CaRh2O4 (space group Pnma) | r²SCAN + spin-orbit coupling (remark: The undoped crystal's own electrons and holes change the coefficient by 10 μV/K or more up to 10¹⁹ per cm³ at 900 K, and the second set's often at heavier doping and lower temperature too. Those values, of which some even have their sign reversed, hang on the gap, and on giving electrons and holes the same relaxation time. r2SCAN usually makes a gap too narrow. HSE06 gives these bands a gap of 2.76 eV; The holes are so heavy that they may hop rather than move in bands, which the calculation assumes) | undoped electrical conductivity over relaxation time along the a axis at 600 K 7.4e-05 ×10¹⁸ per Ω m s | ratio of b-axis electrical conductivity to relaxation time at 600 K without doping 7.4e-05 ×10¹⁸ per Ω m s | intrinsic electrical conductivity in the c direction divided by the relaxation time at 600 K 7.5e-05 ×10¹⁸ per Ω m s
CsLaZnTe3 (space group Cmcm) | HSE06 + spin-orbit coupling | intrinsic electrical conductivity divided by the relaxation time at 900 K 1.9e-05 ×10¹⁸ per Ω m s
red zinc diphosphide | r²SCAN + spin-orbit coupling | intrinsic electrical conductivity in the c direction divided by the relaxation time at 900 K 0.00058 ×10¹⁸ per Ω m s
CuAl3As2Se2 (space group P-4m2) | r²SCAN + spin-orbit coupling (remark: The undoped crystal's own electrons and holes change the coefficient by 10 μV/K or more up to 10¹⁸ per cm³ at 900 K, and the second set's often at heavier doping and lower temperature too. Those values hang on the gap, and on giving electrons and holes the same relaxation time. r2SCAN usually makes a gap too narrow. HSE06 gives these bands a gap of 1.97 eV) | undoped electrical conductivity over relaxation time along the a axis at 600 K 2.7e-05 ×10¹⁸ per Ω m s | intrinsic electrical conductivity in the c direction divided by the relaxation time at 600 K 7.6e-06 ×10¹⁸ per Ω m s
BaZrN2 (space group P4/nmm) | r²SCAN + spin-orbit coupling | undoped electrical conductivity over relaxation time along the a axis at 600 K 1.5e-05 ×10¹⁸ per Ω m s | intrinsic electrical conductivity in the c direction divided by the relaxation time at 600 K 4e-07 ×10¹⁸ per Ω m s
W3MoTe2Se6 (space group P-6m2) | r²SCAN + spin-orbit coupling (remark: The undoped crystal's own electrons and holes change the coefficient by 10 μV/K or more up to 10¹⁸ per cm³ at 600 K and up to 10¹⁹ at 900 K, and the second set's often at heavier doping and lower temperature too. Those values, of which some even have their sign reversed, hang on the gap, and on giving electrons and holes the same relaxation time. r2SCAN usually makes a gap too narrow. HSE06 gives these bands a gap of 1.08 eV) | intrinsic electrical conductivity in the c direction divided by the relaxation time at 600 K 0.00076 ×10¹⁸ per Ω m s | intrinsic electrical conductivity in the c direction divided by the relaxation time at 900 K 0.016 ×10¹⁸ per Ω m s
Cu2MgSnSe4 (copper magnesium tin selenide) (space group P-42m) | HSE06 + spin-orbit coupling | intrinsic electrical conductivity divided by the relaxation time at 300 K 0.00059 ×10¹⁸ per Ω m s | intrinsic electrical conductivity divided by the relaxation time at 600 K 0.084 ×10¹⁸ per Ω m s | intrinsic electrical conductivity divided by the relaxation time at 900 K 0.58 ×10¹⁸ per Ω m s
Ag3InGa2Se6 (space group I-4) | HSE06 + spin-orbit coupling | undoped electrical conductivity over relaxation time along the a axis at 600 K 2.7e-05 ×10¹⁸ per Ω m s | intrinsic electrical conductivity in the c direction divided by the relaxation time at 600 K 2.9e-05 ×10¹⁸ per Ω m s